Calculated properties

HSE06 predicts that the F-Y pair (F(O)–Y(Zr)) in monoclinic ZrO2 (P2_1/c) (charge -1, spin 1/2, on the O site with 3 Zr at a mean 2.09 Å, about C1 symmetry, nucleus: Zr with 6 O at 2.09 to 2.30 Å and 1 F at 2.18 Å, with the most spin) (remark: hardly checked against measurements for such a metal; much of the isotropic part may be the PAW potential's error; the isotropic part is numerically unsure by about 3 MHz; the orbital term is left out, and may be large; the isotropic part lacks core polarization) has an A(⁹¹Zr) principal value (smallest in magnitude) of 26.5 MHz, a ⁹¹Zr hyperfine interaction tensor eigenvalue of second-largest magnitude of 53.5 MHz and a ⁹¹Zr hyperfine interaction tensor eigenvalue of greatest magnitude of 65.4 MHz. LDA on r²SCAN+rVV10 geometries predicts that a shorted capacitor of tetragonal (P4mm) PbZr0.5Ti0.5O3 (001) between Ir(001) electrodes (16 cation planes thick, ending in (Zr,Ti)O2 below and PbO above, ordered alloy, fcc Ir strained to fit the film, abrupt single-domain model, at the top electrode) (remark: the same calculation in r2SCAN+rVV10 missed its lab check; a band edge is near the Fermi level in r2SCAN+rVV10, so carriers may spill into the film; includes any change in the interface's bonding) has an electron barrier change ΔΦ_n upon polarization switching (away from the electrode minus toward it) of 0.10 eV. r²SCAN gives the Al self-interstitial (Al(i)) in 2H-AlN (overall spin moment 0 μB when the defect charge is +1, 1 μB when it is 0) (remark: such energies were too low in their lab check) a vertical absorption energy for exciting an electron from the defect at charge 0 to the conduction band of 1.42 eV and a vertical luminescence energy for valence-band hole capture, initial defect charge 0 of 3.49 eV. r²SCAN+rVV10 predicts that the etch step (*O)SiF3 + ClF3(g) → *OClF2 + SiF4(g) (ClF3 breaking the last Si-O back bond; once the site has reacted with 1 HF) on amorphous SiO2 slab carrying 4.1 F atoms per nm² of surface (Si site with initial Si-F bond lengths of 1.56, 1.57 and 1.57 Å and Si-O of 1.61 Å, cleavage of the 1.61 Å bond, 1.45 nm² surface cell) (remark: one edge is a state of the slab's back; one patch of a glass that a learned potential made; one site of one small amorphous model; the surface is metastable, as it has a lower form) has an E_LUMO of the reacted slab (E_vac = 0, any gas product removed) of -5.55 eV. HSE06 predicts that the Mg-C pair (Mg(Si)–C(i)) in 4H-SiC (P6_3mc) (4H polytype, charge +1, spin 1/2, on the quasi-cubic site of Si, about Cs symmetry, nucleus: C with 3 C at 1.52 to 1.66 Å and 1 Mg at 1.91 Å, part of the defect and with the most spin) has a principal ¹³C hyperfine coupling constant of smallest magnitude of 131 MHz, a ¹³C hyperfine principal value A_2 (intermediate in magnitude) of 131 MHz, a largest-magnitude principal component of the carbon-13 HFC tensor of 300 MHz and a core-polarization correction to the ¹³C Fermi-contact hyperfine coupling of -65.3 MHz. r²SCAN gives an Y-for-Mg substitution (Y(Mg)) in Al2MgO4 spinel (Fd-3m) a nearest-neighbor Y-O distance (charge state +1) of 2.07 Å, an Y dopant offset from the lattice site at q = +1 of 0.01 Å, a nearest-neighbor Y-O distance (charge state 0) of 2.10 Å and an Y dopant offset from the lattice site at q = 0 of 0.04 Å. r²SCAN+rVV10 predicts that the band of the antisymmetric deformation of CH3 bonded to N (8 modes per cell) at the reacting site after the step Si-H* + HfCp(NMe2)3 → Si-Hf(C5H5)(NMe2)2* + HNMe2 on Si(100)-(2×1)-H phase with all dimers doubly occupied as H–Si–Si–H (1.2 nm² supercell) (remark: not checked against measurements; the product may have lower forms) has an infrared intensity I_⊥ (per cell, field perpendicular to the surface plane) of 6.5 km/mol. ωB97M-V/C-PCM//B3LYP-D4 gives the aqueous cleavage of the Si-O bond of Si(NH2)3-OSiH3 (a cluster model of silicon oxynitride) by HF with H3PO4 (3 further explicit waters, etchant at 1 mol/L, its parts already together, associative path) (remark: this method missed its lab check) a free energy of the pre-reaction complex with respect to the isolated reactants at 25 °C of 7.3 kJ/mol, a Gibbs free energy of the first transition state (Si-F bond formation and H transfer) relative to the separated reactants at 25 °C of 18.1 kJ/mol, a G_rel of the 1st intermediate (adduct, T = 25 °C, referenced to separated reactants) of -43.9 kJ/mol, a ΔG‡(TS2, H transfer) measured from the separated reactants at 25 °C of -42.7 kJ/mol, a Gibbs free energy change from the separated reactants to the second intermediate, an adduct, at 25 °C of -66.7 kJ/mol and a Gibbs free energy of the third intermediate (adduct) relative to the separated reactants at 25 °C of -30.0 kJ/mol. harmonic transition-state theory on RPBE//rev-vdW-DF2 predicts that Cl elimination from adsorbed SiH3Cl to adsorbed SiH3 on Si-terminated RhSi(011) (MnP-type, lattice axes b < a < c) carrying 10.1 F/nm² (1.58 nm² surface supercell) (remark: the surface itself rearranges; the layer rearranges into a lower form than its reference; an adsorbed state may be short-lived; the layer has a lower arrangement that the search missed; the barrier may be too high, as the path starts above the reactants' lowest state; counts from the reactant's rearranged layer; the top may be too high, as its layer is in a higher form than the reactant's; may include a further rebuilding of the surface; a lower path, on which other bonds change too, may exist; DFT didn't follow the whole path; the reactant is unbound in this method, so this means little) has a log10 k_fwd (s⁻¹) at 200 °C of -27.9, a log10 k_fwd (s⁻¹) at 300 °C of -20.9 and a log10 k_fwd (s⁻¹) at 400 °C of -15.9. HSE06 gives interstitial C near the interface of Al2O3 on 4H-SiC(0001) (0.6 Å into the amorphous Al2O3 from interface 2, the C face, (000-1), of 4H-SiC against Al2O3, bonded to 1 C + 1 O at charge +2, bonded to 1 Al + 1 C + 1 O at charge -4) (remark: one site in one model; a metastable level; includes a wider rearrangement of the stack; not converged with the cell's size; this method missed its lab check) a -1/-2 trap level above the valence band edge of 4H-SiC of 1.23 eV, an E_CBM − ε(-1/-2) in 4H-SiC of 1.90 eV, a (-1/-2) charge transition level above the VBM of amorphous Al2O3 of 3.62 eV, a separation between the amorphous Al2O3 conduction-band edge and the -1/-2 trap level, E_C − E_t of 1.81 eV, a -3/-4 trap level above the valence band edge of 4H-SiC of 1.49 eV and an E_CBM − ε(-3/-4) in 4H-SiC of 1.65 eV. r²SCAN+rVV10 gives an MFM capacitor at V = 0 (film: Pca21 Hf0.5Zr0.5O2 (001), both electrodes: TiN (111) with Ti termination) (10 cation monolayers, chemically ordered, rocksalt TiN epitaxially strained to the ferroelectric, atomically sharp interfaces, monodomain, P referenced to the Fm-3m fluorite phase) (remark: this method missed its lab check; includes any change in the interface's bonding) an electron barrier change ΔΦ_n upon polarization switching (away from the electrode minus toward it) of 0.48 eV and a screening length λ_eff of 0.042 Å. PBEsol ΔSCF on r²SCAN geometries gives Mg on Sc's site next to interstitial H in cubic Sc2O3 (Ia-3) (charge 0, on the Sc site with 6 O at 2.08 to 2.16 Å, atom: Mg with 1 H at 2.02 Å and 6 O at 2.05 to 2.19 Å, part of the defect) (remark: such values missed their lab check, which had only other elements; the frozen core may make Mg's shifts 10 to 20% too large) a Mg 2p XPS chemical shift vs. Mg on the Sc site (q = -1) of 0.36 eV. rev-vdW-DF2 gives atomic H adsorbed on Ru(10-15) precovered with 2.4 ethylbenzene per nm² (1.69 nm² cell, PhEt: ethylbenzene) a total net Bader charge summed over the adsorbate atoms of -0.23 e, a work function shift upon adsorption of 0.05 eV and a largest harmonic frequency of the adsorbed species of 1378 1/cm. r²SCAN on HSE06 geometries gives a Mo-for-Sn substitution (Mo(Sn)) in tetragonal rutile SnO2 (charge 0, spin 1, about C2h symmetry, nucleus: O with 1 Mo at 2.03 Å and 2 Sn at 2.07 to 2.08 Å, 2.03 Å from the atom with the most spin, mean of 2 alike) a ¹⁷O C_Q of 4.57 MHz and a N↑ − N↓ in the atom's Voronoi cell of 0.046 electrons. rev-vdW-DF2 gives Cu(Me-amd) adsorbed on Al/Cu-terminated η2-CuAl(001) (axes b < c < a) (Me-amd: N,N'-dimethylacetamidinate) a zero-point energy change on adsorption (ΔZPE) of 0.1 eV, a total net Bader charge summed over the adsorbate atoms of -1.23 e, a ΔΦ upon adsorption (1 adsorbate per 1.23 nm²) of -0.95 eV and a largest harmonic frequency of the adsorbed species of 3058 1/cm. ωB97X-D3(BJ) gives the reactant complex of the gas-phase ligand exchange Rh(EtCp)(chd) + AlCl3 → Rh(chd)Cl + Al(EtCp)Cl2 (singlet; chd: 1,3-cyclohexadiene) an entropy relative to the separated reactants at 298 K and 1 bar of -175.3 J/(mol K) and a Hirshfeld charge of the first reactant fragment of 0.35 e. LAK on r²SCAN geometries predicts that a Zn atom (bonded to 3 O; to 4 O without the defect; 2.36 Å from the defect) at interstitial H (charge -1; as H on metal; nearest metals Ga at 1.5 Å, Zn at 2.4 Å, Ga at 2.5 Å, Ga at 2.9 Å and Ga at 3.3 Å) in amorphous Ga-Zn oxide (Ga:Zn = 2:1) (remark: such values missed their lab check; a learned potential made the glass; usually not the lowest form at this charge) has a ⁶⁷Zn quadrupolar coupling constant C_Q of 56.6 MHz. rev-vdW-DF2 predicts that the reaction Ni(dmap)2(g) + Si2H6(g) → Ni(s) + 2 SiH3OCH(CH2N(CH3)2)(CH3)(g) (dmap: 1-dimethylamino-2-propoxide) (remark: this method missed its lab check, putting depositions too far uphill) has a reaction energy (electronic) of -2.27 eV, a ΔG at 200 °C with each gas at 1 bar of -2.43 eV, a ΔG at 300 °C with each gas at 1 bar of -2.47 eV and a ΔG at 400 °C with each gas at 1 bar of -2.51 eV. HSE06 predicts that a Co interstitial defect (Co(i)) in rutile GeO2 (P4_2/mnm) has a nearest-neighbor Co-O distance (charge state +3) of 1.79 Å, a nearest-neighbor Co-O distance (charge state +2) of 1.80 Å and a nearest-neighbor Co-O distance (charge state +1) of 1.85 Å. r²SCAN gives interstitial Zr in cubic BAs (F-43m) (in the lowest form on its migration path) (remark: not checked against measurements) a relaxation volume in charge state 0 of 29.8 Å3. DD-PBE0 on HSE06 geometries gives the C-Cu pair (C(O)–Cu(i)) in alpha-Al2O3 (R-3c) (charge 0, spin 1/2, about C1 symmetry, nucleus: O with 4 Al at 1.88 to 2.14 Å and 1 Cu at 2.10 Å, 2.1 Å from the atom with the most spin) an a_iso(¹⁷O) of -16.5 MHz, an axial component of the ¹⁷O hyperfine tensor, (A∥ − A_iso)/2 of -5.50 MHz, a ¹⁷O C_Q of 2.63 MHz and a N↑ − N↓ in the atom's Voronoi cell of 0.027 electrons. DD-PBE0 on HSE06 geometries gives the Ge-O pair (Ge(La)–O(i)) in hexagonal La2O3 (charge +2, spin 1/2, about C1 symmetry, nucleus: La with 7 O at 2.31 to 2.72 Å, 3.64 Å from the atom with the most spin) (remark: the isotropic part lacks core polarization) an A_iso(¹³⁹La) of 12.4 MHz and a ¹³⁹La dipolar hyperfine term A_dip (A∥ = A_iso + 2A_dip) of 8.53 MHz. RPBE on rescaled r²SCAN geometries gives a freestanding (110) thin film (t = 0.7 nm) of cubic Nb (Im-3m) (3 layers of atoms, upper face decorated with ordered nitrogen adatoms (6.4 nm⁻²), J ∥ [001], T = 300 K) (remark: not checked against measurements) a G_ball/W of 10.5 G₀/nm, a ballistic conductance per unit cross-sectional area of 1.15 ×10¹⁵ S/m², a bulk-normalized ballistic conductance per area of 0.606, a σ/σ_bulk (same constant τ) of 0.490 and a ballistic conductance normalised by that of the bare film for the same transport direction of 0.667. binary-encounter-Bethe (BEB) theory on Hartree-Fock orbitals with an ωB97M-V threshold predicts that gaseous Ti(NHMe)(NMe2)3 (name: tris(dimethylamido)(methylamido)titanium) (remark: not checked against measurements) has a peak total electron-impact ionisation cross-section of 32.1 Å² and a position of the maximum in the electron ionisation cross-section of 76 eV.